Computed values

At the r2SCAN+U level, potassium cuprate(III) [#62] shows an E$_{form}$ of -1.12 eV per atom. According to the study of adsorption in HSE06 (starting from r2SCAN's structures), a (11$\bar{2}$0)-oriented GaMo$_5$ surface [#164] has an energy of hydrogen adsorption with the Heyd–Scuseria–Ernzerhof (HSE06) functional of -1.03 eV, an energy of nitrogen adsorption with the Heyd–Scuseria–Ernzerhof (HSE06) functional of -2.48 eV and a hydrogen adsorption energy minus nitrogen adsorption energy with the HSE06 hybrid functional of 1.44 eV. At the r2SCAN level, CoTa [#166] shows an E$_{form}$ of -0.14 eV per atom. According to r2SCAN, Ga$_3$CuP$_2$Se$_2$ [#115] has a minimum site-exchange energy of two unlike atoms of 0.53 eV. According to r2SCAN+rVV10, MoVLiO$_6$ [#11] has a calculated band gap of 2.99 eV. At the r2SCAN level, Co5Ni4 [I4/mmm] shows an E$_{form}$ of 0.00 eV per atom. According to r2SCAN, Na2ThOs4Si2P2 [P4/nmm] has a V/N of 17.8 Å^3/atom. According to r2SCAN+rVV10, NiCaBN [#129] has a modulus of elasticity in shear of 83 GPa and a Young's modulus (Y) of 208 GPa. At the r2SCAN level, a (110)-oriented InTaRu$_2$ surface [#225] shows a work function of 4.51 eV. According to HSE06, KS4 [C2] has a calculated direct gap E$_g$^dir of 2.57 eV. At the r2SCAN level, a (12$\bar{2}$)-oriented Ga$_2$La$_4$O$_9$ cuspidine surface (remark: perhaps lowered by a distortion) shows an E$_{surf}$ of 1.09 J m-2. At the r2SCAN level, Cu$_4$Ba$_3$Si$_2$ [#189] shows an E$_{form}$ of -0.20 eV per atom.